Calculated properties

the aqueous oxidation of the Ge-Ge bond of GeH-Ge at a corner of a ten-atom cage cut from germanium and capped with H, as on a (111) face (a cluster model of germanium) by H2O2, 3 further explicit waters, etchant at 1 mol/L, one-step oxidation
functional: r2SCAN-D4/SMD//B3LYP-D4
remark: this method missed its lab check; the change with temperature is unreliable; B3LYP-D4 and ωB97M-V disagree, so the saddle may be misplaced; ωB97M-V's barriers for Ge and SiGe are far above those from measured etch rates
per-bond log10 TST rate (rate in s⁻¹) for 1 M etchant at T = 80 °C: -4.6

oxidation of SiH-H at its Si-H bond, on an edge of an H-capped ten-atom cage cluster of silicon mimicking the (100) face, by H2O2 with HCl in aqueous solution, 3 further explicit waters, etchant at 1 mol/L, its parts already together, one-step oxidation
functional: ωB97M-V/C-PCM//B3LYP-D4
remark: this method missed its lab check; the change with temperature is unreliable; probably too high, as this functional overestimates saddles with a long O-O bond
log10 of the Eyring rate constant per bond (s⁻¹) at 80 °C and 1 M preassociated etchant: -9.6

Si-N bond breaking by aqueous NH4⁺/HF2⁻ etchant in the Si nitride model cluster Si(NHSiH3)2(NH2)-NH2, 3 further explicit waters, etchant at 1 mol/L, its parts already together, associative path
functional: ωB97M-V/C-PCM//B3LYP-D4
remark: this method missed its lab check; the change with temperature is unreliable; ωB97M-V's Si-N barriers are far below those from measured etch rates
log10 of the Eyring rate constant per bond (s⁻¹) at 80 °C and 1 M preassociated etchant: 5.1

the aqueous cleavage of the Si-O bond of Si(OH)2F-OH by F⁻ with NH4⁺, 3 further explicit waters, etchant at 1 mol/L, its parts already together, associative path
functional: PBE0-D3(BJ)/SMD//B3LYP-D4
remark: this method missed its lab check; the change with temperature is unreliable
log10 of the Eyring rate constant per bond (s⁻¹) at 80 °C and 1 M preassociated etchant: 4.0

Ge–Ge bond scission in GeH(OH)2-GeH3 (Ge cluster model) by aqueous OH⁻ in the presence of N(CH3)4⁺, 3 further explicit waters, etchant at 1 mol/L, its parts already together, associative path
functional: PBE0-D3(BJ)/SMD//B3LYP-D4
remark: this method missed its lab check; the change with temperature is unreliable; ωB97M-V's barriers for Ge and SiGe are far above those from measured etch rates
log10 of the Eyring rate constant per bond (s⁻¹) at 80 °C and 1 M preassociated etchant: 1.9

OH⁻-induced Si–Si cleavage of SiF3-SiH2F in water (cluster model for Si), 3 further explicit waters, etchant at 1 mol/L, associative path
functional: r2SCAN-D4/SMD//B3LYP-D4
remark: this method missed its lab check; the change with temperature is unreliable
per-bond log10 TST rate (rate in s⁻¹) for 1 M etchant at T = 80 °C: 1.4

water-induced splitting of the Si–N linkage of SiF3-NHSiH3 (a molecular model of silicon nitride) in aqueous media, no further explicit waters, etchant at 1 mol/L, associative path
functional: r2SCAN-D4/SMD//B3LYP-D4
remark: this method missed its lab check; the change with temperature is unreliable; ωB97M-V's Si-N barriers are far below those from measured etch rates
log10 of the Eyring rate constant per bond (s⁻¹) in pure water at 80 °C: -1.7
log10 of the Eyring rate constant per bond (s⁻¹) in pure water at 160 °C: 0.1

H2O2/F⁻ oxidation of the Ge-Ge bond in Ge(GeH3)2(OH)-GeH3, a cluster model of germanium, in water, 3 further explicit waters, etchant at 1 mol/L, its parts already together, multistep oxidation
functional: PBE0-D3(BJ)/SMD//B3LYP-D4
remark: this method missed its lab check; the change with temperature is unreliable; ωB97M-V's barriers for Ge and SiGe are far above those from measured etch rates
log10 of the Eyring rate constant per bond (s⁻¹) at 80 °C and 1 M preassociated etchant: -5.3

aqueous cleavage of the Si-C bond of Si(OH)2F-CH2SiH3 (a cluster model of SiC or SiCO) by water (helped by ethylenediamine), 3 further explicit waters, etchant at 1 mol/L, associative path
functional: LC-ωPBE-D3(BJ)/SMD//B3LYP-D4
remark: this method missed its lab check; the change with temperature is unreliable
per-bond log10 TST rate (rate in s⁻¹) for 1 M etchant at T = 80 °C: -6.9

the aqueous cleavage of the Si-O bond of SiH(SiH3)2-OH (a cluster model of silicon) by water (helped by H3PO4), 3 further explicit waters, etchant at 1 mol/L, associative path
functional: r2SCAN-D4/SMD//B3LYP-D4
remark: this method missed its lab check; the change with temperature is unreliable
per-bond log10 TST rate (rate in s⁻¹) for 1 M etchant at T = 80 °C: 1.8
per-bond log10 TST rate (rate in s⁻¹) for 1 M etchant at T = 160 °C: 2.0

the aqueous cleavage of the Sn-O bond of Sn(OH)3-OGa(OH)2(H2O) (a cluster model of an oxide of In, Ga, Zn or Sn, such as IGZO or ITO) by H2O2 (keeping its O-O bond), 3 further explicit waters, etchant at 1 mol/L, a path on which the metal first binds the new group
functional: r2SCAN-D4/SMD//B3LYP-D4
remark: this method missed its lab check; the change with temperature is unreliable; the metal has fewer neighbors than in many solids, so may react far more easily than its film; the metal may hold too few waters; ωB97M-V's barriers on metals are below measured ones; forms with a further bridge, which can be much lower, were left out
per-bond log10 TST rate (rate in s⁻¹) for 1 M etchant at T = 80 °C: 6.0

hydrolysis of the Ge–S bond in the GeS2 cluster model GeH2(OH)-SGeH3 by H2O in aqueous solution, 3 further explicit waters, in pure water, associative path
functional: ωB97M-V/C-PCM//B3LYP-D4
remark: this method missed its lab check; the change with temperature is unreliable; rough, as its top isn't a saddle
log10 of the Eyring rate constant per bond (s⁻¹) in pure water at 80 °C: -2.0
log10 of the Eyring rate constant per bond (s⁻¹) in pure water at 160 °C: -0.9